Computed values

[r2SCANh] La₁₂Ag₃CuGe₄S₂₈ (P3): calculated electronic band gap = 2.78 eV
[HSE06+D3] Mo₇(AsF₆)F₄₂ (Immm): calculated electronic band gap = 1.17 eV
[HSE06 hybrid DFT] BeInAlTe₄ (I4̄): calculated electronic band gap = 1.75 eV
[HSE06 hybrid DFT] Cs2SmF5 (Pnma) (remark: 4f levels left out): calculated electronic band gap = 8.60 eV